First-principles data

compound  symmetry  functional  formation enthalpy [eV atom⁻¹]  observed
Y2NiGaSn5  Amm2  DFT (r2SCAN)  -0.5  -
ScSbTe3  R3m  r²SCAN+rVV10  -0.8  -
hexagonal YAlCO  P63mc, no. 186  DFT (r2SCAN)  -1.8  -
monoclinic PrCO  C2/m, no. 12  hybrid DFT (HSE06)  -1.9  -
orthorhombic Na2Pd3Sn5  Pnma, no. 62  DFT (r2SCAN)  -0.4  -
monoclinic Co(IO3)2 (cobalt(II) iodate)  P21, no. 4  r²SCAN+U  -0.6  Co(IO3)2 (phase not stated): formation enthalpy -520.2 kJ/mol (298.15 K)
monoclinic Tl2CeCu2S4  C2/m, no. 12  r²SCANh  -1.0  -
rhombohedral Ca2Pd3Au  R-3m, no. 166  DFT (r2SCAN)  -0.7  -
Tb3GaTe2  C2/m  DFT (r2SCAN)  -1.3  -
rhombohedral Er2SI2  R-3m, no. 166  rev-vdW-DF2  -1.6  -
orthorhombic Ta3BN2  Immm, no. 71  DFT (r2SCAN)  -1.0  -
monoclinic Ta6O  C2/m, no. 12  DFT (r2SCAN)  -0.6  -
orthorhombic Rb2WO4 (rubidium tungstate)  Pnma, no. 62  r²SCANh  -2.3  -
hexagonal Sc3Fe7B2  P63/mmc, no. 194  DFT (r2SCAN)  -0.3  -
PrGeO  R-3m  DFT (r2SCAN)  -2.2  -
tetragonal Ca2LaN  P4/nmm, no. 129  DFT (r2SCAN)  -0.7  -
monoclinic CdSn3Ta2O9  Cm, no. 8  DFT (r2SCAN)  -2.1  -
orthorhombic CrGeO4  Cmmm, no. 65  DFT (r2SCAN)  -2.0  -
Tb4IrAg  F-43m  DFT (r2SCAN)  -0.5  -
ZrMn4Si2  P42/mnm  DFT (r2SCAN)  -0.5  -
hexagonal Zr6ReBi2  P-62m, no. 189  DFT (r2SCAN)  -0.4  -
tetragonal In4GeSb2Te  I-42m, no. 121  r²SCAN+rVV10  -0.2  -
tetragonal V6AlGe  P4/mmm, no. 123  DFT (r2SCAN)  -0.3  -
tetragonal WOI2Br  P42/mnm, no. 136  hybrid DFT (HSE06)  -0.8  -
rhombohedral Li8Mg  R-3, no. 148  DFT (r2SCAN)  0.0  -
orthorhombic Sr3Au4Sn4  Immm, no. 71  DFT (r2SCAN)  -0.7  -
monoclinic Ca2LaTaO6  Pc, no. 7  DFT (r2SCAN)  -3.4  -
tetragonal HoRh2Ge2  I4/mmm, no. 139  DFT (r2SCAN)  -1.0  -
sulvanite-type copper tantalum sulfide  -  DFT (r2SCAN)  -0.7  -
Er3CuGeS7  P63  r²SCAN+rVV10  -1.7  -
tetragonal Y4ZrRh5  P4/mmm, no. 123  DFT (r2SCAN)  -0.9  -
hexagonal RbMo3S3  P63/m, no. 176  r²SCAN+rVV10  -0.9  -